r2SCAN+rVV10//rev-vdW-DF2 gives adsorbed Al(C$_2$H$_5$)Cl on Al-terminated Ni$_2$Al$_3$(10-11) (remark: the same calculation in rev-vdW-DF2 missed its lab check) a formation energy ΔE$_f$ with respect to solid aluminum and gaseous CH$_4$, HCl and H$_2$ of -0.88 eV.
rev-vdW-DF2 predicts that H atom adsorbed on Ir(211) at an O precoverage of 5.5 nm⁻² (slab area 1.09 × 10⁻¹⁴ cm² per cell) (remark: this method missed its lab check on clean surfaces) has a reaction energy of formation from gaseous H$_2$ of -0.43 eV and a change in adsorbate binding energy from the clean surface (positive = weakened, negative = strengthened) of 0.33 eV.
rev-vdW-DF2 predicts that Ru(chd)(CO)2 adsorbed on Al/Ru-terminated RuAl(110) (chd: 1,3-cyclohexadiene) (remark: this method missed its lab check) has a formation energy ΔE$_f$ with respect to solid ruthenium and gaseous CH$_4$, H$_2$O and H$_2$ of 7.06 eV.
HSE06 gives a single O vacancy in the near-interface region of an amorphous SiO$_2$/(-201)-oriented β-Ga$_2$O$_3$ structure (3.7 Å into the β-Ga2O3 from interface 1, at a site bonded to 3 Ga, Fermi level at the VBM of β-Ga2O3, against O2 molecules) (remark: one site in one model; not converged with the cell's size; not checked against measurements) a defect formation energy in charge state +1 of 1.93 eV.
r2SCAN+rVV10//rev-vdW-DF2 predicts that Rh(hfac) adsorbed on Rh(100) (hfac: hexafluoroacetylacetonate) (remark: the same calculation in rev-vdW-DF2 missed its lab check; a bond is so stretched that an adsorbate may be little more than its pieces) has an E$_{form}$ (ref. Rh(s), H$_2$O(g), CH$_4$(g), HF(g), H$_2$(g)) of 8.95 eV.